Simulation summary

1. monoclinic ZrO2(-111) hydroxylated to 4.5 bridged OH groups/nm², surface Zr atom (bonded to 6 O, and to O of the adsorbate; 1.3 Å below the adsorbate-free surface's top heavy atom) beside intact adsorbed H2O2, θ = 0.75 nm⁻²: r2SCAN ΔSCF on r2SCAN+rVV10 geometries (remark: its lab check passed, but had no case like this; its calibration, in a metal, may not carry over; at best metastable, as a reacted form is lower; a bond of the surface opens; less sure for a transition metal in a compound) core-level Zr 3d5/2 binding energy (from the vacuum level of the adsorbate-free surface, calibrated to one measured line) 186.42 eV
2. the reaction Zr(CH3O)(MeCp)2(CH3)(g) + 3 Al(CH3)3(g) → ZrAl3(s) + 11/3 cyclo[C(CH2)CHCHCHCH](g) + CO(g) + 25/2 H2(g): RPBE//rev-vdW-DF2 (remark: this method missed its lab check, putting depositions too far uphill) electronic reaction energy 11.86 eV, reaction free energy with each gas at 1 bar (200 °C) 2.84 eV, reaction free energy with each gas at 1 bar (300 °C) 1.42 eV, reaction free energy with each gas at 1 bar (400 °C) -0.01 eV
3. substitutional Mg at the Ga dangling-bond site (three N neighbours) near the interface between SiO2 and the polar faces of Al0.25Ga0.75N, 0.6 Å from interface 1 on the Al0.25Ga0.75N side, metal-face Al0.25Ga0.75N(0001) in contact with SiO2: HSE06 (remark: one site in one model; a broken-symmetry spin state; its depth differs with its charge) net spin moment (charge state +2) 0.00 μB, length of the Mg atom's shortest bond, to O (charge state +2) 1.963 Å, intrinsic atomic orbital (IAO) charge of the Mg atom (charge state +2) 1.69 e, largest Hirshfeld spin of one atom, on N (charge state +2) 0.74 μB
4. hydroxylated monoclinic HfO2(-111) with terminal and bridging OH densities of 2.3 and 2.3 nm⁻² respectively, band of the Hf-O stretch of OH bonded to Hf (one mode per cell) at the reacting site before the step O-H* + O-MoO2Cl* → (O)2MoO2* + HCl (earlier: MoO2Cl2 binds at O-H and loses Cl as HCl), computational cell 1.3 nm² in area: rev-vdW-DF2 (remark: such values missed their lab check in r2SCAN+rVV10; other bonds also changed, which the equation doesn't show) harmonic wavenumber 524 cm-1
5. rhombohedral YOF (No. 166), Bi replacing Y, chemical potentials referenced to the elemental phases: r2SCAN with HSE06 band edges (remark: not checked against measurements) formation energy with Fermi level in mid gap 6.94 eV, most stable charge with Fermi level in mid gap 0.00 e
6. gaseous Y(OAc)3, name: tris(acetato)yttrium: binary-encounter-Bethe (BEB) theory on Hartree-Fock orbitals with an ωB97M-V threshold (remark: not checked against measurements) electron-impact ionization rate coefficient (Maxwellian electrons, kT = 2 eV) 2.4e-16 m³/s, electron-impact ionization rate coefficient (Maxwellian electrons, kT = 3 eV) 2.5e-15 m³/s, electron-impact ionization rate coefficient (Maxwellian electrons, kT = 5 eV) 2e-14 m³/s, electron-impact ionization rate coefficient (Maxwellian electrons, kT = 10 eV) 1.3e-13 m³/s
7. aqueous oxalic acid attack breaking the Zr-O bond of Zr(OH)3-OZr(OH)3 (ZrO2 cluster model), extra explicit H2O: 3, etchant: 1 mol/L, path: alternative to lowest found, mechanism: metal binds incoming group first: LC-ωPBE-D3(BJ)/SMD//B3LYP-D4 (remark: this method missed its lab check; the vibrations don't confirm a saddle; the metal has fewer neighbors than in many solids, so may react far more easily than its film; the metal may hold too few waters; ωB97M-V's barriers on metals are below measured ones; forms with a further bridge, which can be much lower, were left out) Gibbs energy barrier at 25 °C (largest rise from the reactants or any minimum reached first) 47.3 kJ/mol
8. reaction Co(iPr-amd)2(g) + 2 SiH2Cl2(g) → CoSi2(s) + 2 CH3CH(CH3)NCCH2(g) + 2 CH3CN(g) + C2H4(g) + 3 H2(g) + 4 HCl(g), iPr-amd: N,N'-diisopropylacetamidinate: RPBE//rev-vdW-DF2 (remark: this method missed its lab check, putting depositions too far uphill) electronic reaction energy 6.11 eV, reaction free energy with each gas at 1 bar (200 °C) -1.40 eV, reaction free energy with each gas at 1 bar (300 °C) -2.73 eV, reaction free energy with each gas at 1 bar (400 °C) -4.07 eV
9. pristine Ru(0001), band of the skeletal bend at N bonded to two C and two Ru (mixed with the rock of CH3 bonded to N; the higher in wavenumber of 2 such; one mode per cell) at the reacting site after the step Ta(NMe2)5 → Ta(NMe2)4* + NMe2*, computational cell 1.0 nm² in area: rev-vdW-DF2 (remark: not checked against measurements; the product may have lower forms) infrared intensity (per cell, field normal to the surface) 0.0 km/mol
10. Ta (No. 229), interstitial hydrogen atom at a ⟨100⟩-type edge dislocation, b = ⟨100⟩, ξ ∥ ⟨011⟩, (011) glide plane, defect repeated periodically every 9.3 Å along the line: PBEsol distance from H to its nearest atom (at the core) 1.98 Å, Löwdin charge of H (at the core) -0.15 e, distance of its best site from the core's centre 2.4 Å, excess Voronoi volume of its best site in the clean core 10.5 %
11. Pd segregant at the Σ11 (332)[1-10] STGB in fcc Cu, 1 solute atom per 1.20 nm²: r2SCAN (remark: only its sign was checked against measurements) Rice-Wang change in the work of separation per solute atom (negative if embrittling) (solute left where the cleavage finds it) 0.12 eV, change in the work of separation per area (solute left where the cleavage finds it) 0.02 J/m²
12. bare anatase TiO2(101), O atom (bonded to C, and to Ti of the surface) of intact adsorbed CF3COOH, coverage 0.86 per nm²: PBEsol ΔSCF on r2SCAN+rVV10 geometries (remark: its lab check passed, but had no case like this) core-level O 1s binding energy (from the vacuum level of the adsorbate-free surface, calibrated to one measured line) 538.20 eV, core-level O 1s binding-energy shift (relative to the substrate's own line) 2.53 eV